{"compound": "hydroxylated α-cristobalite SiO₂(101) (single silanols, 4.9 OH/nm²)", "system": "band of the antisymmetric N-C stretch of CH2 bonded to C and N (mixed with the rock of CH3 bonded to C; 3 modes per cell) at the reacting site after the step O-H* + Hf(NEt2)4 → O-Hf(NEt2)3* + HNEt2, 1.6 nm² cell", "method": "DFT (PBEsol)", "remark": "the product may have lower forms", "average interatomic distance in the bonds that stretch [angstrom]": 1.459}